Calculations on slip by 1/2[1-10] on the (111) plane in cobalt silicide (CoSi2) [Fm-3m, #225] (between atomic planes 1.52 Å apart, under 3% tensile strain along the plane's normal, counting the work against that constant stress) with LDA on r²SCAN geometries (remark: not checked against measurements) yield an unstable stacking energy, atoms relaxed laterally as well as along the fault normal of 1684 mJ/m².